First-principles data

crystal & symmetry & system & method & density of states within about 0.2 eV of the Fermi level [states/eV per atom] \\
\hline
tetragonal PtPdGe4 & P4/mmm & at the lattice parameters of PtPdSn4 & PBEsol & 0.575 \\
Ta2W3CN4 & P-6m2 & on the lattice of Ta2Nb3CN4 & PBEsol & 0.419 \\